Simulation summary

rock-salt ScN(001) surface, 20.3 Å film
functional: PBE
average distance from each atom to its closest neighbor: 2.226 Å
geometric slab thickness excluding atomic radii: 17.94 Å
smallest interatomic separation: 2.181 Å

PdAg2 intermetallic (space group Immm), (001) face, 8.6 Å film
functional: PBE
average distance from each atom to its closest neighbor: 2.818 Å
geometric slab thickness excluding atomic radii: 7.081 Å
smallest interatomic separation: 2.810 Å

rock-salt ZnO(110) surface, 6.0 Å film
functional: PBEsol
average distance from each atom to its closest neighbor: 2.007 Å
geometric slab thickness excluding atomic radii: 4.439 Å
smallest interatomic separation: 2.003 Å

Ta5NbN6 (space group P-62m), (10-10) surface, 9.0 Å film
functional: r2SCAN
average distance from each atom to its closest neighbor: 2.025 Å
geometric slab thickness excluding atomic radii: 8.242 Å
smallest interatomic separation: 1.932 Å

trirutile Fe2TeO6(001) surface, 17.9 Å film
functional: PBE
remark: not the ground state
average distance from each atom to its closest neighbor: 1.910 Å
geometric slab thickness excluding atomic radii: 16.42 Å
smallest interatomic separation: 1.849 Å

TiMo4 intermetallic (space group I4/m), (110) face, 10.0 Å film
functional: PBE
average distance from each atom to its closest neighbor: 2.610 Å
geometric slab thickness excluding atomic radii: 8.658 Å
smallest interatomic separation: 2.473 Å

Mn2IrGe (manganese iridium germanide) (space group F-43m), (110) face, 6.2 Å film
functional: PBEsol
average distance from each atom to its closest neighbor: 2.492 Å
geometric slab thickness excluding atomic radii: 4.564 Å
smallest interatomic separation: 2.453 Å

CaMg2Sb2 (calcium magnesium antimonide) (space group P-3m1), (10-11) face, 14.2 Å film
functional: r2SCAN
average distance from each atom to its closest neighbor: 2.874 Å
geometric slab thickness excluding atomic radii: 13.92 Å
smallest interatomic separation: 2.741 Å